DFT results

At the rev-vdW-DF2 level, tetragonal SrRuSn3 (space group I4mm) (remark: doubtful: it includes the strain energy of another functional's geometry) shows a formation energy of -0.26 eV per atom.
According to GGA-PBEsol, rhombohedral LaCd (space group R-3m) has a bulk modulus of 50 GPa.